Computed values

| crystal | space group | case | method | remark | isotropic ⁶¹Ni hyperfine coupling a [MHz] |
|---|---|---|---|---|---|
| diamond cubic Si | #227 | Sn_Si–Niᵢ center, charge +1, spin 1/2, about Cs symmetry, nucleus: Ni with 5 Si at 2.26 to 2.38 Å and 1 Sn at 2.52 Å, part of the defect and with the most spin | PBEsol on HSE06 geometries | transition-metal guests' couplings missed their lab check; sensitive to the k-mesh; much of the isotropic part may be the PAW potential's error; the orbital term is left out, and may be large | 10.9 |